Simulation summary

Calculations on LiH₃NBr (P2₁) with MACE-MPA-0+D3(BJ) (machine-learned potential) (remark: without LO-TO splitting) yield an ω_max(Γ) of 3495 cm-1.
Calculations on Mg₃Nb₂S₈ (C2/m) with SCAN0 yield a theoretical band gap of 3.54 eV.
Calculations on Sc3Au4 (I4/mmm) (on the lattice of Sc3Cu4) with DFT (r2SCAN) (remark: doubtful: the result may have an error that comes from the set-up or the analysis) yield a bulk modulus of 165 GPa.
With DFT (r2SCAN), we obtain for CdCrRh₂ (P4/mmm) an average nearest-neighbor distance ⟨dNN⟩ of 2.601 Å and an average nearest-neighbor distance at the 14-coordinate Cd site of 2.976 Å.
With DFT (r2SCAN), we obtain for Ti₆CoPd (I4/mmm) a D(E) averaged from about 0.2 eV below to about 0.2 eV above EF of 1.137 states/eV per atom, a polycrystalline shear modulus in the Voigt-Reuss-Hill approximation of 60.21 GPa, an isotropic Young's modulus in the Voigt–Reuss–Hill (VRH) scheme of 158.0 GPa, an elastic tensor component C11 of 215.0 GPa, an elastic tensor component C12 of 108.3 GPa and an elastic tensor component C13 of 112.0 GPa.
With DFT (r2SCAN), we obtain for GdYP₂ (R-3m) (+2.4% biaxial strain in the (0001) plane) a D(E) averaged from about 0.2 eV below to about 0.2 eV above EF of 0.075 states/eV per atom, a DOS spin polarization near EF of 32.75 % and a maximum local spin moment of 6.790 Bohr magnetons.
Calculations on HfSSe (C2/m) (at 1.5 GPa) with B1WC yield a theoretical smallest direct gap of 1.445 eV.
With rev-vdW-DF2, we obtain for C₃BrN (P2₁/m) (at 8 GPa) an electron effective mass m* of 0.72 m_0.
Calculations on Ti₂CrIr₂CuGa₂ (P-4m2) (+1.5% uniaxial strain along [100]) with DFT (r2SCAN) yield a D(E) averaged from about 0.2 eV below to about 0.2 eV above EF of 0.412 states/eV per atom, a DOS spin polarization near EF of -23.99 % and a maximum local spin moment of 2.053 Bohr magnetons.
With DFT (r2SCAN), we obtain for Ag₅F₄I (I4/m) a direction-averaged hole mass mh (harmonic mean) of 0.894 m_0 and a median photon energy of the optical transitions of 5.406 eV.
Calculations on Tl2Cu2STe (Amm2) with PET-OMAD-S (machine-learned potential) (remark: without LO-TO splitting) yield an ω_max(Γ) of 393 cm-1.
With DFT (r2SCAN), we obtain for Ni₃P₂ (P-4m2) a volumetric mass density of 6.563 g/cc, an average nearest-neighbor distance ⟨dNN⟩ of 2.193 Å, a lattice constant a of 3.227 Å, a length of lattice vector c of 5.784 Å and an average distance from the Ni site to its first coordination shell of 2.292 Å.
Calculations on TmCuGe (P6₃mc) (-1.2% uniaxial strain along [11-20]) with hybrid DFT (HSE06) yield a D(E) averaged from about 0.2 eV below to about 0.2 eV above EF of 0.167 states/eV per atom, a DOS spin polarization near EF of 19.00 % and a maximum local spin moment of 2.006 Bohr magnetons.
Calculations on Na₄ZnP₂ (R-3m) with SOGGA yield an electron effective mass m* of 0.20 m_0.
Calculations on MgCd₂HgS₄ (I-42m) with PBE0-1/3 yield a theoretical band gap of 3.39 eV.
Calculations on Ni8Zn (I4/mmm) (+1% uniaxial strain along [110]) with DFT (r2SCAN) yield a theoretical band gap of 0.00 eV.
Calculations on C₂₈H₂₆Ge₂ (P-1) with rVV10 yield a polycrystalline shear modulus in the Voigt-Reuss-Hill approximation of 3.96 GPa, an isotropic Young's modulus in the Voigt–Reuss–Hill (VRH) scheme of 10.13 GPa and a polycrystalline Poisson's ratio ν (Hill average) of 0.279.
With PET-OMat-S (machine-learned potential), we obtain for silver aluminium sulfide (P3m1) (+1% uniaxial strain along [11-20]) (remark: doubtful: this method may have relaxed the cell to another structure than the given one) an E_strained − E_unstrained of -1.602 meV per atom and a uniaxial normal stress (compression negative) of 0.713 GPa.
With DFT (r2SCAN), we obtain for Ba2HgP2 (Cmc21) a V/N of 31.1 Å3/atom.
With DFT-PBEsol, we obtain for Ca₂LaAg₂Al₇ (R-3m) a V/N of 20.2 Å3/atom.
With DFT-PBEsol, we obtain for rutile manganese(II) fluoride a volumetric mass density of 3.938 g/cc, an average nearest-neighbor distance ⟨dNN⟩ of 2.093 Å, a lattice constant a of 4.878 Å, a length of lattice vector c of 3.294 Å and an average nearest-neighbor distance at the 6-coordinate Mn site of 2.120 Å. Experimentally, it has a density of 3.97 g/cm³ (rutile, X-ray density from lattice constants, X-ray diffraction) and a = 4.873 Å (rutile).
Calculations on C4Cl3CoO4Pb (R3) with r2SCAN+D3(BJ) yield an electron effective mass m* of 2.34 m_0.
With DFT (r2SCAN), we obtain for TiNiCu₂ (P2₁/m) a bulk modulus of 164 GPa.
With DFT (r2SCAN), we obtain for BeAg2SiTeSe3 (P1) (remark: doubtful: it includes the strain energy of another functional's geometry) a ΔEf of -0.39 eV/atom.